Crystal & Symmetry & System & Functional & Remark & Result \\
\hline
hexagonal Ti₂AlN & P6₃/mmc, hexagonal & MAX-phase structure, in shear on (0001) along [2-1-10], other stresses relaxed & r2SCAN & - & minimum phonon frequency over q-points commensurate with a small supercell at a shear strain of 14% (excluding acoustic modes at Γ, imaginary given as negative) 1.25 THz \\
AlAs & F-43m & under a constant hydrostatic pressure of 4 GPa, in tension along [111], other stresses relaxed, stress and strain counted from the hydrostatic state & r2SCAN & - & frequency of the softest non-translational phonon mode in a small supercell under 17.5% tensile strain (negative values denote imaginary modes) 2.42 THz \\
hexagonal tungsten carbide (WC) & P6̄m2, hexagonal & WC-type structure, in biaxial tension in (11-20), equal strains in the plane, free along its normal & r2SCAN & past the first instability in r2SCAN & lowest vibrational frequency of a small supercell biaxially strained by 12% (rigid translations removed, imaginary shown as negative) 2.50 THz \\
cubic aluminium phosphide (AlP) & F4̄3m, cubic & in tension along [111], other stresses relaxed & r2SCAN & - & frequency of the softest non-translational phonon mode in a small supercell under 15% tensile strain (negative values denote imaginary modes) 3.83 THz \\
Sn & I41/amd & white-tin-type structure, in shear on (010) along [100], other stresses relaxed & r2SCAN & - & minimum phonon frequency over q-points commensurate with a small supercell at a shear strain of 14% (excluding acoustic modes at Γ, imaginary given as negative) 0.95 THz \\
cubic zirconium mononitride (ZrN) & Fm3̄m, cubic & in hydrostatic tension & r2SCAN & past the first instability in r2SCAN & lowest vibrational frequency of a small supercell at 8% average linear strain (rigid translations removed, imaginary shown as negative) -1.27 THz; lowest vibrational frequency of a small supercell at 12% average linear strain (rigid translations removed, imaginary shown as negative) -4.77 THz \\
GeTe & R3m & polar rhombohedral structure, in biaxial tension in (0001), equal strains in the plane, free along its normal & r2SCAN & - & lowest vibrational frequency of a small supercell biaxially strained by 2% (rigid translations removed, imaginary shown as negative) 1.58 THz \\
cubic indium(III) arsenide (InAs) & F4̄3m, cubic & in shear on (110) along [1-10], other stresses relaxed & r2SCAN & - & minimum phonon frequency over q-points commensurate with a small supercell at a shear strain of 38.5% (excluding acoustic modes at Γ, imaginary given as negative) 0.56 THz \\